Computed values

rev-vdW-DF2 predicts that a sheet of alpha-SnSe [Pnma] (2 layers) (remark: doubtful) has a cleaving energy of 0.49 J m⁻².
PBE+D3(BJ) gives a 2D sheet of 4H-SnS2 (number of layers: 1) a cleaving energy of 0.32 J m⁻².